Calculated properties

PbSrTi2O6 (space group P4mm), -1.5% uniaxial strain along [110] / PET-OMat-S (machine-learned potential) / volume 12.8 A^3/atom